DFT results

compound & symmetry & case & method & remark & result \\
\hline
CuAu-I ordered InGaAs2 & P-4m2 & In on As's site, an ordered alloy, in its lowest form at each charge & r²SCAN & the spin is unsure; not checked against measurements & lowest eigenvalue of the elastic dipole tensor in charge state +2, with the Fermi level at the VBM (positive for lattice expansion) 2.7 eV; median eigenvalue of P$_{ij}$ for q = +2 and E$_F$ = E$_v$ (positive = lattice expansion) 3.2 eV; maximum eigenvalue of the elastic dipole tensor P$_{ij}$ for q = +2 and E$_F$ = E$_{VBM}$ (positive = expansive) 16.9 eV \\
baddeleyite-type hafnium dioxide & - & Si–Ba defect pair (Si$_\text{Hf}$–Ba$_\text{Hf}$), in its lowest form at each charge & DD-r2SCAN & not checked against measurements & lowest eigenvalue of the elastic dipole tensor in charge state -2, with the Fermi level at the VBM (positive for lattice expansion) 0.7 eV; median eigenvalue of P$_{ij}$ for q = -2 and E$_F$ = E$_v$ (positive = lattice expansion) 12.7 eV; maximum eigenvalue of the elastic dipole tensor P$_{ij}$ for q = -2 and E$_F$ = E$_{VBM}$ (positive = expansive) 32.9 eV \\
cassiterite (tin(IV) oxide) & - & vacancy–Zn defect pair (V$_\text{O}$–Zn$_\text{Sn}$), in its lowest form at each charge & DD-r2SCAN & not checked against measurements & P$_{min}$ (q = 0), lowest principal value of the elastic dipole tensor P$_{ij}$ (P > 0 for expansion) -5.6 eV; median of the three elastic dipole tensor eigenvalues for the defect with charge 0 (positive when the crystal tends to expand) 0.4 eV; maximum eigenvalue of the elastic dipole tensor P$_{ij}$ for q = 0 (positive = expansive) 7.9 eV \\
aluminium arsenide & - & Te–Be defect pair (Te$_\text{As}$–Be$_\text{Al}$), in its lowest form at each charge & r²SCAN & not checked against measurements & P$_{min}$ (q = 0), lowest principal value of the elastic dipole tensor P$_{ij}$ (P > 0 for expansion) -0.2 eV; median of the three elastic dipole tensor eigenvalues for the defect with charge 0 (positive when the crystal tends to expand) -0.2 eV; maximum eigenvalue of the elastic dipole tensor P$_{ij}$ for q = 0 (positive = expansive) 0.4 eV \\
indium monophosphide & - & Ta-on-In substitution, in its lowest form at each charge & HSE & - & lowest eigenvalue of the elastic dipole tensor in charge state +1, with the Fermi level at the VBM (positive for lattice expansion) -1.6 eV; median eigenvalue of P$_{ij}$ for q = +1 and E$_F$ = E$_v$ (positive = lattice expansion) -1.6 eV; maximum eigenvalue of the elastic dipole tensor P$_{ij}$ for q = +1 and E$_F$ = E$_{VBM}$ (positive = expansive) -0.6 eV \\
monoclinic zirconium oxide & - & Ti–Sr defect pair (Ti$_\text{Zr}$–Sr$_\text{Zr}$), in its lowest form at each charge & r²SCAN & not checked against measurements & lowest eigenvalue of the elastic dipole tensor in charge state -2, with the Fermi level at the VBM (positive for lattice expansion) 5.4 eV; median eigenvalue of P$_{ij}$ for q = -2 and E$_F$ = E$_v$ (positive = lattice expansion) 9.9 eV; maximum eigenvalue of the elastic dipole tensor P$_{ij}$ for q = -2 and E$_F$ = E$_{VBM}$ (positive = expansive) 23.4 eV \\
α-quartz silicon(IV) oxide & P3$_2$21, no. 154 & S–As defect pair (S$_\text{O}$–As$_\text{Si}$), in its lowest form at each charge & r²SCAN & not checked against measurements & lowest eigenvalue of the elastic dipole tensor in charge state -1, with the Fermi level at the VBM (positive for lattice expansion) 4.7 eV; median eigenvalue of P$_{ij}$ for q = -1 and E$_F$ = E$_v$ (positive = lattice expansion) 6.2 eV; maximum eigenvalue of the elastic dipole tensor P$_{ij}$ for q = -1 and E$_F$ = E$_{VBM}$ (positive = expansive) 13.2 eV \\
alpha-Al2O3 & R-3c & Y on Al's site next to interstitial O, in its lowest form at each charge & DD-r2SCAN & not checked against measurements & P$_{min}$ (q = 0), lowest principal value of the elastic dipole tensor P$_{ij}$ (P > 0 for expansion) 27.7 eV; median of the three elastic dipole tensor eigenvalues for the defect with charge 0 (positive when the crystal tends to expand) 34.0 eV; maximum eigenvalue of the elastic dipole tensor P$_{ij}$ for q = 0 (positive = expansive) 56.7 eV \\
Ni & Fm-3m & Ti on Ni's site next to a vacancy of Ni, in the lowest form on its migration path & GGA-PBEsol & the same calculation in RPBE missed its lab check & lowest eigenvalue of the elastic dipole tensor (positive for lattice expansion) -2.8 eV; median of the three elastic dipole tensor eigenvalues (positive when the crystal tends to expand) -0.2 eV; P$_1$ (elastic dipole principal values ordered P$_1$ ≥ P$_2$ ≥ P$_3$, positive for dilatation of the crystal) 0.8 eV \\
alpha-beryllium monoxide & - & vacancy–B defect pair (V$_\text{Be}$–B$_\text{Be}$), in its lowest form at each charge & HSE & not checked against measurements & lowest eigenvalue of the elastic dipole tensor in charge state +1, with the Fermi level at the VBM (positive for lattice expansion) -4.3 eV; median eigenvalue of P$_{ij}$ for q = +1 and E$_F$ = E$_v$ (positive = lattice expansion) 0.0 eV; maximum eigenvalue of the elastic dipole tensor P$_{ij}$ for q = +1 and E$_F$ = E$_{VBM}$ (positive = expansive) 4.1 eV \\
tetragonal hafnium(IV) silicate & I4$_1$/amd, no. 141 & vacancy–Cl defect pair (V$_\text{O}$–Cl$_\text{O}$), in the lowest form on its migration path & r²SCAN & not checked against measurements & lowest eigenvalue of the elastic dipole tensor in charge state +1, with the Fermi level at the VBM (positive for lattice expansion) -2.5 eV; median eigenvalue of P$_{ij}$ for q = +1 and E$_F$ = E$_v$ (positive = lattice expansion) 5.1 eV; maximum eigenvalue of the elastic dipole tensor P$_{ij}$ for q = +1 and E$_F$ = E$_{VBM}$ (positive = expansive) 22.7 eV \\
cubic yttrium(III) oxide & - & F–Ca defect pair (F$_\text{O}$–Ca$_\text{Y}$), in its lowest form at each charge & r²SCAN & the supercell may bias an open shell's anisotropy; not checked against measurements & lowest eigenvalue of the elastic dipole tensor in charge state -1, with the Fermi level at the VBM (positive for lattice expansion) 3.0 eV; median eigenvalue of P$_{ij}$ for q = -1 and E$_F$ = E$_v$ (positive = lattice expansion) 5.0 eV; maximum eigenvalue of the elastic dipole tensor P$_{ij}$ for q = -1 and E$_F$ = E$_{VBM}$ (positive = expansive) 5.5 eV \\